First-principles data

DFT-r2SCAN run on tetragonal Ir2PdAl3 (space group P4/mmm) finished: occupation n_5d per Ir atom = 8.2, Ir 5d-band center vs. E_F (occupied states) = -3.72 eV, occupation n_4d per Pd atom = 9.4, Pd 4d-band center vs. E_F (occupied states) = -4.10 eV, occupation n_3p per Al atom = 2.1, Al 3p-band center vs. E_F (occupied states) = -5.03 eV
DFT-r2SCAN run on orthorhombic ZnIn2GaSn2 (space group Ibam) finished: occupation n_4s per Ga atom = 1.4, Ga 4s-band center vs. E_F (occupied states) = -5.39 eV, occupation n_4p per Ga atom = 1.9, Ga 4p-band center vs. E_F (occupied states) = -4.14 eV, occupation n_5s per Sn atom = 1.5, Sn 5s-band center vs. E_F (occupied states) = -7.13 eV
DFT-r2SCAN run on tetragonal Ti2Mn2Co2GeSi (space group P-4m2) finished: occupation n_4s per Ge atom = 1.3, Ge 4s-band center vs. VBM (occupied states) = -10.21 eV, occupation n_4p per Ge atom = 3.2, Ge 4p-band center vs. VBM (occupied states) = -4.49 eV, occupation n_3p per Si atom = 3.1, Si 3p-band center vs. VBM (occupied states) = -4.41 eV
r2SCAN+rVV10 run on monoclinic RhBi2 (space group C2/m) finished: occupation n_4d per Rh atom = 8.4, Rh 4d-band center vs. E_F (occupied states) = -2.56 eV, occupation n_6s per Bi atom = 1.8, Bi 6s-band center vs. E_F (occupied states) = -10.94 eV, occupation n_6p per Bi atom = 3.0, Bi 6p-band center vs. E_F (occupied states) = -3.07 eV
DFT-r2SCAN run on tetragonal Ca5Cu2N4 (space group P4/ncc) finished: occupation n_3d per Cu atom = 9.5, Cu 3d-band center vs. VBM (occupied states) = -2.66 eV, occupation n_2p per N atom = 4.8, N 2p-band center vs. VBM (occupied states) = -1.88 eV
DFT-r2SCAN run on tetragonal Tb2BiO2 (space group I4/mmm) finished: occupation n_5d per Tb atom = 1.4, Tb 5d-band center vs. E_F (occupied states) = -4.54 eV, occupation n_6s per Bi atom = 1.8, Bi 6s-band center vs. E_F (occupied states) = -10.64 eV, occupation n_6p per Bi atom = 3.7, Bi 6p-band center vs. E_F (occupied states) = -2.00 eV
DFT-r2SCAN run on K2Li2CeS4 (space group C2/m) finished: occupation n_3p per K atom = 6.0, K 3p-band center vs. VBM (occupied states) = -12.88 eV, occupation n_5d per Ce atom = 2.2, occupation n_4f per Ce atom = 1.0, Ce 4f-band center vs. VBM (occupied states) = -0.57 eV, occupation n_3p per S atom = 4.9
DFT-r2SCAN run on Ag6Zn3In (space group P21/m) finished: occupation n_4d per Ag atom = 9.8, Ag 4d-band center vs. E_F (occupied states) = -5.26 eV, occupation n_3d per Zn atom = 10, Zn 3d-band center vs. E_F (occupied states) = -7.83 eV, occupation n_5s per In atom = 1.3, In 5s-band center vs. E_F (occupied states) = -5.90 eV